r²SCAN+rVV10 run on WF6 adsorbed on bare monoclinic WO3(001), coverage 0.92 per nm², intact finished: shortest F_ads–W_surf bond distance = 2.43 Å, largest change in W–F bond distance upon adsorption = 0.053 Å